Formula; System; Theory; Remark; Result
bare anatase TiO₂(101); top Ti atom (originally bonded to 5 O) carrying 1 hfac (the surface has 1 H on its O atoms), surface unit cell of 1.55 nm²; r²SCAN+rVV10; -; "Ti Bader charge 2.39 e; sum of the Bader charges of the ligands -0.72 e; outward atomic displacement of Ti 0.11 angstrom; shortest Ti–surface bond length 1.88 angstrom; no. of Ti-surface bonds left 5"
diamond cubic silicon; Moᵢ, spin-polarized, total moment 1 μB at charge state +1 and 0 μB at charge state 0; DD-r²SCAN; such values missed their lab check; "full width at half maximum of the emission band at 0 K for electron capture at charge +1 0.11 eV; PL FWHM (0 K, hole capture, initial charge 0) 0.11 eV"
the gas-phase reaction CHCCHCCCHCHO → CHCCHCCCHCO + H; -; optB88-vdW//PBE0-D3(BJ); not checked against measurements; heat of reaction, ΔH, at 298 K 309.0 kJ mol⁻¹
stepped Si(001)-(2×1) with rebonded SB steps, H-terminated except at the reaction site; reaction BH3(g) → BH2* + H* (dissociative adsorption) at two neighbouring rebonded atoms at a step's foot (bare Ge and bare Ge), surface cell area 4.73 nm²; HSE06-D3(BJ)//r²SCAN+rVV10; not checked against measurements; E(product) − E(separated reactants) -1.94 eV